DFT results

Task: estimate the r2SCAN meta-GGA result for LaPdAuAg(11-20) surface (space group No. 160) (6.9 Å thick).
Answer: calculated band gap 0.00 eV

Q: What does DFT (PBEsol) give for Cs2BaCd2S4 (space group C2/m)?
A: The calculated band gap is 1.79 eV.

Task: estimate the DFT (PBEsol) result for SrLaCuTe3 (space group No. 11).
Answer: calculated band gap 0.37 eV

Task: estimate the HSE06 hybrid DFT result for Na2Cu2ZrS4(0 1 0) surface (space group No. 12) (5.5 Å thick).
Answer: calculated band gap 1.51 eV

Task: estimate the HISS result for GaAlPSb(0 1 0) surface (space group No. 8) (10.2 Å thick).
Answer: calculated band gap 1.61 eV

Q: What does HSE06 hybrid DFT give for TaNb2W8(0 0 1) surface (space group No. 12) (13.7 Å thick)?
A: The calculated band gap is 0.00 eV.

Q: What does HSE06 hybrid DFT give for Hf4TiZn5(1 1 0) surface (space group No. 123) (9.1 Å thick)?
A: The calculated band gap is 0.00 eV.

Task: estimate the HSE06 hybrid DFT result for Cs2S(1 1 0) surface (space group No. 62) (13.5 Å thick).
Answer: calculated band gap 2.29 eV

Q: What does HSE06 hybrid DFT give for RbLiCdS2 (space group No. 22)?
A: The calculated band gap is 3.05 eV.

Task: estimate the HSE06 hybrid DFT result for GdZnPO(11-20) surface (space group No. 166) (5.8 Å thick).
Answer: calculated band gap 1.83 eV

Task: estimate the HSE06 hybrid DFT result for LaBiO2Te(1 0 0) surface (space group No. 107) (6.1 Å thick).
Answer: calculated band gap 0.71 eV

Q: What does HSE12s give for Al5As2Sb3(0 1 0) surface (space group No. 8) (8.4 Å thick)?
A: The calculated band gap is 1.39 eV.

Task: estimate the HSE06 hybrid DFT result for Pd3Au2SnAs2 (space group No. 8).
Answer: calculated band gap 0.00 eV

Task: estimate the HSE06 hybrid DFT result for Sc4Pt2AgZn(11-20) surface (space group No. 166) (7.0 Å thick).
Answer: calculated band gap 0.00 eV

Q: What does DFT (PBEsol) give for MgZn2S3 (space group No. 44)?
A: The calculated band gap is 2.43 eV.

Q: What does HSE06 hybrid DFT give for CuZnGaSe3 (space group No. 8)?
A: The calculated band gap is 1.16 eV.

Q: What does HSE06 hybrid DFT give for TlCdAsBr6(11-20) surface (space group No. 149) (10.4 Å thick)?
A: The calculated band gap is 3.97 eV.

Q: What does HSE06 hybrid DFT give for Na2Li2CaBi2(11-20) surface (space group No. 166) (7.4 Å thick)?
A: The calculated band gap is 0.94 eV.

Q: What does HISS give for the (110) surface of MgC2 (space group P42/mnm) (11.1 Å film)?
A: The calculated band gap is 4.42 eV.

Task: estimate the DFT (PBEsol) result for ZnSn4(1 1 0) surface (space group No. 68) (11.3 Å thick).
Answer: calculated band gap 0.00 eV

Q: What does AM05 give for scheelite-type LuVO4?
A: The calculated band gap is 2.68 eV.
When LuVO4 (I41/amd) is measured, the band gap is 3.8 eV (single crystal).

Q: What does HSE06 hybrid DFT give for the (100) surface of NiAl2 (space group Immm) (4.7 Å film)?
A: The calculated band gap is 0.00 eV.

Task: estimate the r2SCAN+SOC result for TiNb(1 1 0) surface (space group No. 139) (4.9 Å thick).
Answer: calculated band gap 0.00 eV

Q: What does r2SCAN meta-GGA give for a (100) film of Ir2CoNi (about 7 Å thick, with Ru for the outermost Co)?
A: The calculated band gap is 0.00 eV.